Simulation summary

## hydroxylated monoclinic HfO2(001), with 7.6 bridging OH per nm², C atom (in C6H16HfN2; bonded to 3 H and N; one of 2 alike) of the adsorbed product of the step O-H* + O-Hf(NEtMe)3* → (O)2Hf(NEtMe)2* + HNEtMe (earlier: Hf(NEtMe)4 binds at O-H and loses NEtMe as HNEtMe), coverage 0.95 per nm²
PBEsol ΔSCF on r2SCAN+rVV10 geometries results
remark: its lab check passed, but had no case like this; the product may have lower forms
E$_{B}$(C 1s) (adsorbate-free surface E$_{vac}$ = 0, calibrated to one experimental line): 290.36 eV

## Si(111), with one CH3 on each top Si atom, surface C atom (bonded to 3 H, and to B of the adsorbate; 2.7 Å above the adsorbate-free surface's top heavy atom) beside reacted BF3 (split into CH3BF2 (with CH3 from the slab, with no bond to the surface) and F (on Si)), coverage 0.87 per nm²
r2SCAN ΔSCF on r2SCAN+rVV10 geometries results
remark: its lab check passed, but had no case like this; other products may be lower
E$_{B}$(C 1s) (adsorbate-free surface E$_{vac}$ = 0, calibrated to one experimental line): 289.31 eV

## p(2×2)-O/Ir(111) (0.25 ML, fcc hollow), C atom (in CO; bonded to O, and to O and Ir of the surface) of reacted dicobalt hexacarbonyl tert-butylacetylene (split into C10H10Co2O4 (on Ir), CO (on Ir and O) and CO2 (with O from the slab, with no bond to the surface)), coverage 0.98 per nm²
r2SCAN ΔSCF on r2SCAN+rVV10 geometries results
remark: its lab check passed, but had no case like this; other products may be lower
C 1s BE (vs. E$_{F}$, one-point calibration to experiment): 286.20 eV

## bare amorphous InGaZnO4, C atom (in C6H15InN; bonded to 3 H and In) of reacted (3-dimethylaminopropyl)dimethylindium (split into C6H15InN (on O) and CH3 (on In)), coverage 0.86 per nm²
r2SCAN ΔSCF on r2SCAN+rVV10 geometries results
remark: its lab check passed, but had no case like this; one small patch, and a learned potential made the glass; other products may be lower
E$_{B}$(C 1s) (adsorbate-free surface E$_{vac}$ = 0, calibrated to one experimental line): 289.63 eV

## clean (111) surface of copper, C atom (in C2H6N; bonded to 3 H and N; one of 2 alike) of the adsorbed product of the step Ti(NMe2)4 → Ti(NMe2)3* + NMe2*, coverage 1.14 per nm²
RPBE ΔSCF on r2SCAN+rVV10 geometries results
remark: its lab check passed, but had no case like this; the product may have lower forms
C 1s BE (vs. E$_{F}$, one-point calibration to experiment): 285.14 eV

## a-SiO$_{2}$ with OH coverage of 4.1 nm⁻², C atom (in C12H34N4Zr; bonded to 2 H, N and C; one of 4 alike) of reacted Zr(NEtMe)4 (turned into C12H34N4Zr (with H2 from the slab, on O)), coverage 0.69 per nm²
HSE06 ΔSCF on r2SCAN+rVV10 geometries results
remark: its lab check passed, but had no case like this; one small patch, and a learned potential made the glass; the surface is metastable, as it has a lower form; other products may be lower
E$_{B}$(C 1s) (adsorbate-free surface E$_{vac}$ = 0, calibrated to one experimental line): 291.52 eV

## clean (0001) surface of ruthenium, C atom (bonded to H and 2 C, and to 3 Ru of the surface; one of 2 alike) of intact adsorbed MgCp2, coverage 0.99 per nm²
PBEsol ΔSCF on r2SCAN+rVV10 geometries results
remark: its lab check passed, but had no case like this; partly dissociated, with a bond stretched by over 18%
C 1s BE (vs. E$_{F}$, one-point calibration to experiment): 285.03 eV

## clean (110) surface of molybdenum, C atom (in C6H5S; bonded to H and 2 C, and to 2 Mo of the surface) of reacted PhSH (split into C6H5S (on Mo) and H (on Mo)), coverage 0.89 per nm²
RPBE ΔSCF on r2SCAN+rVV10 geometries results
remark: its lab check passed, but had no case like this; other products may be lower
C 1s BE (vs. E$_{F}$, one-point calibration to experiment): 284.54 eV